DFT results

## CrWO2 (space group P-6)
DFT-PBE results
density: 10.06 g/cc
mean NN distance: 2.041 Å
unit-cell edge length a: 4.851 Å
lattice constant c: 6.511 Å
d_avg (Cr site to first-shell neighbours): 2.100 Å